Simulation summary

| compound | system | theory | remark | energy change on dissociation at 0 K [eV] |
|---|---|---|---|---|
| bond cleavage in isolated NSi<sub>2</sub>H<sub>6</sub>⁻ giving SiH<sub>3</sub>N + SiH<sub>3</sub>⁻ | parent molecule: disilylaminyl radical | ωB97M-V//ωB97X-D3(BJ) | not checked against measurements | 5.60 |
| gas-phase dissociation WF5(OEt)⁺ → WF4(OEt)⁺ + F | - | ωB97M-V//ωB97X-D3(BJ) | not checked against measurements; the ion is at best metastable | 1.92 |
| the gas-phase dissociation HfClBr2⁻ → HfBr2 + Cl⁻ | - | ωB97M-V//ωB97X-D3(BJ) | not checked against measurements; spin-contaminated | 2.83 |
| gas-phase dissociation Ir(MeCp)(C2H4)⁻ → Ir(C2H4) + MeCp⁻ | - | ωB97M-V//ωB97X-D3(BJ) | not checked against measurements | 3.11 |
| gas-phase fragmentation of MnF<sub>4</sub>⁺ to F⁺ and neutral MnF<sub>3</sub> | - | ωB97M-V//ωB97X-D3(BJ) | not checked against measurements | 7.49 |
| gas-phase dissociation MoH3⁺ (rearranged) → MoH2⁺ (rearranged) + H | - | ωB97M-V//ωB97X-D3(BJ) | not checked against measurements | 1.95 |
| gas-phase dissociation BiMe2⁻ → BiMe⁻ + CH3 | - | ωB97M-V//ωB97X-D3(BJ) | not checked against measurements | 1.64 |
| gas-phase reaction SnFCl⁻ → SnCl + F⁻ | - | ωB97M-V//ωB97X-D3(BJ) | not checked against measurements | 3.08 |